Computed values

Crystal; Space group; System; Functional; Remark; Result; lab value
ZrSiBi; I4/mmm, no. 139; -; r2SCAN+rVV10; -; "rigidity modulus 69 GPa; Young's modulus of elasticity 167 GPa"; -
LiMnPO4 (LMP); Cmcm, no. 63; -; DFT (r2SCAN); -; net magnetic moment μ 0.00 μ_B/atom; -
Ba2MgMoO6; Fm-3m, no. 225; -; DFT (r2SCAN); -; "theoretical density 6.14 g/cm3; ΔE vs. competing phases -38 meV/atom; cohesive energy 5.74 eV atom⁻¹"; -
Pt6ZnAl; P4/mmm, no. 123; -; DFT (r2SCAN); -; "theoretical density 17.78 g/cm3; ΔE vs. competing phases 7 meV/atom; cohesive energy 5.44 eV atom⁻¹; total DOS at the Fermi energy 0.74 per eV per atom"; -
Hf3Zr3Os4Hg3; R3m, no. 160; -; DFT (r2SCAN); -; V/N 19.0 Å^3/atom; -
Fe2O3 (iron(III) oxide); C2/m, no. 12; ion: H, by: interstitial, directions: 1; HSE06 (on a learned potential's structures, which DFT didn't relax again where its forces were small, with any size correction from that potential's own relaxations, and in HSE06's lattice); here with no correction for the supercell's size; lowest barrier to long-range interstitial H migration with the HSE06 hybrid functional 0.43 eV; -
Ta2O5 (tantala); C2/m, no. 12; -; hybrid DFT (HSE06); -; calculated band gap 3.83 eV; Ta2O5 (phase not stated): band gap 4.2 eV (300 K)
Cr2AuB2 (001) surface; I-4m2, no. 119; slab: large; RPBE; -; ΔE_ads(CO) at the RPBE level -0.36 eV; -
Ni3Nb7O20; P-1; -; DFT (r2SCAN); -; "theoretical density 5.67 g/cm3; ΔE vs. competing phases 20 meV/atom; cohesive energy 6.43 eV atom⁻¹"; -
Y2Ir2O7 (yttrium iridate); Fd-3m, no. 227; -; DFT (r2SCAN); -; "theoretical density 8.53 g/cm3; ΔE vs. competing phases -26 meV/atom; cohesive energy 6.16 eV atom⁻¹; total DOS at the Fermi energy 0.25 per eV per atom"; -
Ga3W2Se7; P-6, no. 174; -; hybrid DFT (HSE06); -; calculated band gap 1.89 eV; -
Er4Rh3Pt9; Pm-3m, no. 221; -; DFT (r2SCAN); -; "theoretical density 17.12 g/cm3; ΔE vs. competing phases 13 meV/atom; total DOS at the Fermi energy 0.82 per eV per atom"; -